DFT results

NbSiC2 (space group R3m), +6.75% shear strain between [1-100] and [11-20]
functional: PET-OMAD-S (machine-learned potential)
strain energy: 19.61 meV/atom
stress in shear: 7.763 GPa

luzonite-type In₀.₇₅Ga₀.₂₅As (space group P4̄3m), +3% biaxial (001) strain at constant perpendicular cell length
functional: PBEsol
strain energy: 17.25 meV/atom
average in-plane stress (tensile positive): 3.422 GPa

ordered Si₀.₅Sn₀.₅ (space group C2/c), -1% (001) biaxial strain
functional: GFN1-xTB (tight binding)
strain energy: 1.511 meV/atom
average in-plane stress (tensile positive): -0.891 GPa

barium triselenide (BaSe₃) (space group P4̄2₁m), +3% [100] uniaxial strain
functional: PET-OMat-S (machine-learned potential)
strain energy: 1.910 meV/atom
uniaxial normal stress (compression negative): 0.677 GPa